Simulation summary

At the PET-OMat-S (machine-learned potential) level, a neutral Ga vacancy defect (Vac_Ga) (site 2 of 3) in MgLa₂Au₃Ga₄ (P4̄m2) (30-atom cell, from the pure elements) shows a formation energy of 1.3 eV.
According to PET-OMat-S (machine-learned potential), neutral antisite Hf on the Bi sublattice (Hf_Bi) in CuBiHfS₄ (Imma) (28-atom cell, from the pure elements) has a formation energy of -3.5 eV.
According to r²SCAN, neutral Xe at an interstitial site (Xeᵢ) in Rb₃TaS₂Se₂ (Fmm2) (32-atom cell, from the pure elements) has a formation energy of 1.9 eV.
At the r2SCAN+D3(BJ) level, a neutral V interstitial in NbVI6 (P-31m) (24-atom cell, from the pure elements) shows a formation energy of -0.6 eV.
According to MS2, a neutral Xe interstitial in Li10N3Br (P-6m2) (28-atom cell, from the pure elements) has a formation energy of 3.8 eV.
At the MS1 level, a neutral Cd vacancy defect (Vac_Cd) in CdHg₃Te₄ (I4̄2m) (32-atom cell, from the pure elements) (remark: doubtful: it includes the strain energy of another functional's geometry) shows a formation energy of 2.1 eV.
At the PET-OMAD-S (machine-learned potential) level, a neutral Sc vacancy defect (Vac_Sc) in SrScAs (P4/nmm) (48-atom cell, from the pure elements) shows a formation energy of 1.0 eV.
At the rVV10 level, a neutral S vacancy defect (Vac_S) (site 3 of 6) in MoReS₃Se (Cm) (24-atom cell, from the pure elements) shows a formation energy of 1.7 eV.
At the GGA-PBEsol level, a neutral Ge vacancy defect (Vac_Ge) (site 1 of 9) in Ge₉Si₅ (Cm) (42-atom cell, Si-rich) shows a formation energy of 2.6 eV.
At the r²SCAN level, neutral antisite Ru on the Li sublattice (Ru_Li) (8-fold site) in Li₄RuH₆ (R3̄c) (44-atom cell, from the pure elements) shows a formation energy of 3.8 eV.
At the SevenNet-l3i5 (machine-learned potential) level, a neutral Sn vacancy (site 1 of 2) in β-LiSn (I41/amd) (24-atom cell, Li-rich) shows a formation energy of 0.0 eV.
At the SG4 level, a neutral Pd vacancy in L11 PdAg (R-3m) (32-atom cell, Pd-rich) (remark: doubtful: it includes the strain energy of another functional's geometry) shows a formation energy of 1.8 eV.
At the r2SCAN+SOC level, a neutral Sn-on-Y antisite in Mg2YSnN (P4/mmm) (30-atom cell, from the pure elements) shows a formation energy of 4.6 eV.
At the HSE level, a neutral Pt interstitial in La3Pt2NiZn3 (P-62m) (27-atom cell, from the pure elements) (remark: doubtful: it includes the strain energy of another functional's geometry) shows a formation energy of -0.6 eV.
At the PET-MAD-S 1.6+D3(BJ) (machine-learned potential) level, a neutral Te vacancy defect (Vac_Te) (site 5 of 6) in MgHg₂Zn₃Te₆ (P3m1) (48-atom cell, from the pure elements) shows a formation energy of 2.0 eV.
At the LDA level, a neutral Ga vacancy defect (Va_Ga) (next to 4 Ga, 6 Ti and 2 V) in Ti₅VGa₆ (Immm) (36-atom cell, from the pure elements) (remark: doubtful: it includes the strain energy of another functional's geometry) shows a formation energy of 2.7 eV.